HfZr2N3 (space group P-3m1), Nb substituting for Zr (site 2 of 3), 8.33% Nb by DFT-r2SCAN -> D(E) averaged from about 0.4 eV below to about 0.4 eV above E_F 0.310 states/eV per atom
hexagonal MoNbS4 (space group #187), Mo_i^{×} center, cell size N_atoms = 24 by GFN1-xTB (tight binding) -> D(E) averaged from about 0.4 eV below to about 0.4 eV above E_F 0.533 states/eV per atom
orthorhombic CSiSnTa (space group #25), Al_Ta center, 12.5% Al-doped by vdW-DF-C09 -> D(E) averaged from about 0.4 eV below to about 0.4 eV above E_F 0.450 states/eV per atom
cubic C8NbW7 (space group #225) by RPBE -> D(E) averaged from about 0.4 eV below to about 0.4 eV above E_F 0.503 states/eV per atom
monoclinic ordered Hf0.6Zr0.4N (space group #12) by r2SCAN+rVV10 -> D(E) averaged from about 0.4 eV below to about 0.4 eV above E_F 0.304 states/eV per atom
1T-TiS2 (space group P-3m1) by PBE+D3(BJ) (remark: doubtful) -> D(E) averaged from about 0.4 eV below to about 0.4 eV above E_F 0.215 states/eV per atom
cubic Ca3Rh4Sn13 (space group #223), Pb_Sn center (12-fold site), 1 out of 26 by DFT (LDA) -> D(E) averaged from about 0.4 eV below to about 0.4 eV above E_F 0.393 states/eV per atom
monoclinic Pt2S2SeTe (space group #6), I_Se center, 1 out of 4 by PBE+D3(BJ) -> D(E) averaged from about 0.4 eV below to about 0.4 eV above E_F 0.319 states/eV per atom
Zr5Al2C3 (space group R-3m), neutral C vacancy (site 2 of 2), 30-atom cell by DFT-PBEsol -> D(E) averaged from about 0.4 eV below to about 0.4 eV above E_F 0.441 states/eV per atom
Hf2TiC3 (space group P-3m1), N substituting for C (next to 3 Hf and 3 Ti), 1 in 12 by DFT-PBE -> D(E) averaged from about 0.4 eV below to about 0.4 eV above E_F 0.168 states/eV per atom
W (space group Im-3m), neutral C interstitial, 32-atom cell by revTPSS -> D(E) averaged from about 0.4 eV below to about 0.4 eV above E_F 0.498 states/eV per atom
trigonal C3Ge2Si4Sn (space group #156), Ga_Si center (site 4 of 4), 8.33% Ga-doped by r2SCAN+D3(BJ) -> D(E) averaged from about 0.4 eV below to about 0.4 eV above E_F 0.068 states/eV per atom
orthorhombic GeSiW (space group #38), In_Ge center (next to 5 Ge and 5 W), 1 out of 8 by DFT-PBEsol -> D(E) averaged from about 0.4 eV below to about 0.4 eV above E_F 0.240 states/eV per atom
HfW2TiSi4 (space group Pm), Ge substituting for Si (site 1 of 8), 1 in 16 by DFT-PBEsol -> D(E) averaged from about 0.4 eV below to about 0.4 eV above E_F 0.560 states/eV per atom
cubic perovskite CaH3Ni, Sr_Ca center, 1 out of 8 by DFT-PBEsol (remark: doubtful) -> D(E) averaged from about 0.4 eV below to about 0.4 eV above E_F 0.198 states/eV per atom
tetragonal PtYZn (space group #107), Cu_Zn center, 11.1% Cu-doped by DFT-PBEsol -> D(E) averaged from about 0.4 eV below to about 0.4 eV above E_F 0.396 states/eV per atom
Co2NiCu2Al5 (space group P4mm) by DFT (LDA) -> D(E) averaged from about 0.4 eV below to about 0.4 eV above E_F 0.416 states/eV per atom, maximum local spin moment 0.001 Bohr magnetons
orthorhombic bismuth oxytelluride (Bi2O2Te) (space group #69) by PBE+D3 -> D(E) averaged from about 0.4 eV below to about 0.4 eV above E_F 0.067 states/eV per atom, Γ-point frequency of the computational cell's topmost phonon branch 439.0 1/cm
hexagonal Co3GeSi2Ti3 (space group #174) by DFT-PBE -> D(E) averaged from about 0.4 eV below to about 0.4 eV above E_F 0.770 states/eV per atom, spin polarisation of the electronic states near the Fermi level 2.68 %, maximum local spin moment 0.139 Bohr magnetons, mixing energy relative to TiCoGe and TiCoSi in the P31m structure -7.138 meV atom⁻¹
cubic Bi3Sr4 (space group #220) by DFT-PBE (remark: doubtful) -> D(E) averaged from about 0.4 eV below to about 0.4 eV above E_F 0.519 states/eV per atom
fcc elemental silver, Ba_Ag center, 12.5% Ba-doped by DFT-PBEsol (remark: doubtful: the average over energy may be far from the value at the Fermi level itself, and can even change the other way) -> D(E) averaged from about 0.4 eV below to about 0.4 eV above E_F 0.319 states/eV per atom
A15 triniobium aluminide (space group #223) by PW91 -> D(E) averaged from about 0.4 eV below to about 0.4 eV above E_F 1.308 states/eV per atom
hexagonal manganese diboride (MnB2) (space group #191), Cr_Mn center, 1 out of 8 by DFT-PBE -> D(E) averaged from about 0.4 eV below to about 0.4 eV above E_F 0.283 states/eV per atom, spin polarisation of the electronic states near the Fermi level -14.46 %, net magnetic moment of the simulation cell (spin only) 0.393 Bohr magnetons, maximum local spin moment 2.246 Bohr magnetons
monoclinic Ge5SiTa3 (space group #5) by rev-vdW-DF2 -> D(E) averaged from about 0.4 eV below to about 0.4 eV above E_F 0.313 states/eV per atom
Ag5Pb2O6 (space group P-31m), In substituting for Pb, 25% In by DFT-r2SCAN -> D(E) averaged from about 0.4 eV below to about 0.4 eV above E_F 0.064 states/eV per atom
η2-AlCu (space group #12), Sn_Al center (next to 6 Al and 6 Cu), 20% Sn-doped by DFT-PBEsol -> D(E) averaged from about 0.4 eV below to about 0.4 eV above E_F 0.249 states/eV per atom
orthorhombic CoGe2RhV2 (space group #31) by DFT-r2SCAN -> D(E) averaged from about 0.4 eV below to about 0.4 eV above E_F 0.797 states/eV per atom
MoTe2 (space group P21/m), Sb substituting for Te (site 2 of 4), 6.25% Sb by PBE+D3(BJ) -> D(E) averaged from about 0.4 eV below to about 0.4 eV above E_F 0.363 states/eV per atom
In2Cu (space group Fm-3m), neutral In vacancy, 24-atom cell by DFT-PBEsol -> D(E) averaged from about 0.4 eV below to about 0.4 eV above E_F 0.370 states/eV per atom
trigonal MoS4V (space group #164), Al_V center, 25% Al-doped by DFT (LDA) -> D(E) averaged from about 0.4 eV below to about 0.4 eV above E_F 0.343 states/eV per atom, spin polarisation of the electronic states near the Fermi level -6.39 %, net magnetic moment of the simulation cell (spin only) 1.315 Bohr magnetons, maximum local spin moment 0.415 Bohr magnetons
lautite (AsCuS) by PBE+D4 -> D(E) averaged from about 0.4 eV below to about 0.4 eV above E_F 0.103 states/eV per atom
cubic rhenium ditelluride (ReTe2) (space group #205) by DFT-PBE (remark: doubtful) -> D(E) averaged from about 0.4 eV below to about 0.4 eV above E_F 0.993 states/eV per atom